Simulation summary

Q: What does r2SCAN meta-GGA give for Cu_{Co} in Co3Si [No. 194] (substituted fraction x = 1/18)?
A: The substitution energy is 0.33 eV.

Q: What does r2SCAN+D3(BJ) give for V_{C}^{×} (next to 3 Nb and 3 Ti) in Ti2NbC3 [No. 164] (supercell size: 24 atoms)?
A: The density of states within about 0.4 eV of the Fermi level is 0.262 states/eV per atom.

Task: estimate the PBEsol+DMFT result for Pd substituting for Hg in Cu2HgSnTe4 [I-42m] (1 in 4).
Answer: largest lasting moment of a d shell in the paramagnet 0.022 μB and largest instantaneous moment of a d shell 0.492 μB

Q: What does r2SCAN+SOC give for InTi4GeN2(11-20) [No. 187] (slab thickness = 7.6 Å)?
A: The calculated band gap is 0.00 eV.

Task: estimate the HSE06 hybrid DFT result for Al3GaW3Ge2(001) [No. 5] (slab thickness = 6.7 Å).
Answer: calculated band gap 0.00 eV

Task: estimate the optB88-vdW result for V_{Al}^{×} in AlPdMg5 [No. 123] (supercell size: 56 atoms).
Answer: density of states within about 0.4 eV of the Fermi level 0.339 states/eV per atom

Q: What does r2SCAN meta-GGA give for Al5Ni2La(010) [No. 71] (slab thickness = 14.0 Å)?
A: The mean distance to the nearest neighbour is 2.467 Å, the distance between the film's outermost nuclei is 12.99 Å and the shortest distance between two atoms is 2.265 Å.

Task: estimate the r2SCAN meta-GGA result for V_{Ag}^{×} (site 2 of 3) in CuAg6 [No. 139] (supercell size: 35 atoms).
Answer: mean outward shift of the defect site's first shell of neighbours -0.033 Å and largest shift of a host atom 0.038 Å

Q: What does DFT (PBEsol) give for HfY2C3 [No. 12]?
A: The density of states within about 0.4 eV of the Fermi level is 0.611 states/eV per atom.

Task: estimate the r2SCAN meta-GGA result for a neutral Al-on-Ir antisite in IrAgCu2Al4 [P3m1] (32-atom cell, from the pure elements).
Answer: formation energy 3.32 eV

Q: What does HSE06 hybrid DFT give for V_{Sb}^{×} (3-fold site) in Mn2Cu2Ca3Sb4 [No. 164] (33-atom supercell, elemental reference states) (remark: doubtful: it includes the strain energy of another functional's geometry)?
A: The formation energy is 3.72 eV.

Task: estimate the HSE06 hybrid DFT result for Sn3Se4(110) [No. 12] (slab thickness = 11.5 Å).
Answer: calculated smallest direct gap 0.283 eV